Within r²SCAN+D3(BJ)+SOC, the (10-10) surface plane of Y4PdAg2Ga in R-3m (4.3-Å-thick slab) is found to have a density of states within about 0.2 eV of the Fermi level of 1.000 states/eV per atom.

The (010) surface plane of BaCoO3 in Cmcm (9.6-Å-thick slab) was studied in PBEsol (remark: doubtful: the cells may be in different spin or electronic states, so their differences needn't come from the stated change), where its largest spin moment on one atom equals 1.552 μB.

Within r²SCAN, a neutral missing Ga atom (next to 1 N) in Ga2NAs in Cm (32-atom supercell) is found to have a largest shift of a host atom of 0.645 Å.

Within HSE06, the (001) surface plane of Au2Ga5 in C2/c (12.3-Å-thick slab) is found to have a calculated band gap of 0.0 eV.

Within HSE03, NbV2C2 in R-3m is found to have a calculated band gap of 0.0 eV.

Cl substituting for B in Y2Ru2BSi2 in C2/m (1 in 4) was studied in r²SCAN, where its substitution energy equals 1.0 eV.

Neutral antisite Hf on the Y sublattice in YHfCo4 in F-43m (24-atom supercell) was studied in PBEsol (remark: doubtful: two programs disagree under PBEsol), where its net spin moment of the cell equals 8.692 μB.

A neutral missing S atom (site 2 of 6) in Sn5S6Se4 in P3m1 (45-atom supercell) was studied in r²SCAN+D3(BJ), where its mean outward shift of the defect site's first shell of neighbours equals 0.080 Å and its largest shift of a host atom equals 0.612 Å.

Within PBEsol+DMFT, NiCu6Ru2 in Immm is found to have a largest lasting moment of a d shell in the paramagnet of 0.492 μB, a largest instantaneous moment of a d shell of 1.565 μB and a mass enhancement of the quasiparticles of 1.417.

A neutral missing Cu atom (next to 2 Cu and 6 Sn) in AuCu6Sn5 in Pm (24 atoms per supercell, pure elements as reference) was studied in HSE06 (remark: doubtful: it includes the strain energy of another functional's geometry), where its defect formation energy equals 0.5 eV.

Within HSE06, YbAgBi in P63mc (remark: doubtful) is found to have a density of states within about 0.4 eV of the Fermi level of 0.058 states/eV per atom.

An isolated sheet of TaMoS3Te in P2/m (3L) was studied in HSE06, where its calculated band gap equals 0.0 eV.

A neutral Co vacancy (4-fold site) in FeCo6P4 in P-6m2 (33-atom cell) was studied in r²SCAN (remark: not the ground state; doubtful), where its density of states within about 0.4 eV of the Fermi level equals 0.553 states/eV per atom, its spin polarisation near the Fermi level equals -24.63 %, its net spin moment of the cell equals 8.512 μB and its largest spin moment on one atom equals 3.097 μB.

TiTa2Si2 in P4/mbm was studied in HSE12, where its density of states within about 0.4 eV of the Fermi level equals 0.199 states/eV per atom.

The (110) surface plane of Ag2Cu7 in Immm (4.2-Å-thick slab) was studied in LDA (remark: doubtful), where its density of states within about 0.2 eV of the Fermi level equals 0.324 states/eV per atom.

The (100) surface plane of Ba2CdBi2 in Cmc21 (10.0-Å-thick slab) was studied in HSE06, where its mean distance to the nearest neighbour equals 3.136 Å, its distance between the film's outermost nuclei equals 8.139 Å and its shortest distance between two atoms equals 2.896 Å.